DFT results

Formula; Space group; System; Method; Remark; Result
monoclinic Fe2PtNi4; Cm, no. 8; -; r2SCAN+rVV10; -; "DOS near E_F (about ±0.2 eV) 0.788 states/eV per atom; spin polarisation near the Fermi level -61.85 %; largest local spin magnetic moment μ_spin 3.185 μ_B"
tetragonal RhSn4(001) surface; I41/acd, no. 142; 17.4 Å film; HSE06; doubtful; DOS near E_F (about ±0.2 eV) 0.217 states/eV per atom
tetragonal tungsten monoboride(100) surface; -; 7.8 Å film; r2SCAN+SOC; -; DOS near E_F (about ±0.2 eV) 0.542 states/eV per atom
tetragonal TiTa2Si2(100) surface; P4/mbm, no. 127; 13.2 Å film; optB88-vdW; -; DOS near E_F (about ±0.2 eV) 0.618 states/eV per atom
PtPd8Sn2; Immm; (001) surface, 17.8 Å film; r2SCAN; -; DOS near E_F (about ±0.2 eV) 0.548 states/eV per atom
monoclinic Ta3NbV(010) surface; C2/m, no. 12; 6.8 Å film; PBEsol; -; DOS near E_F (about ±0.2 eV) 1.367 states/eV per atom
tetragonal Ta3Mo; I4/mmm, no. 139; -; PBEsol; -; DOS near E_F (about ±0.2 eV) 1.025 states/eV per atom
hexagonal TaFeB4(11-20) surface; P6/mmm, no. 191; 4.6 Å film; r2SCAN; doubtful: the cells may be in different spin or electronic states, so their differences needn't come from the stated change; DOS near E_F (about ±0.2 eV) 0.271 states/eV per atom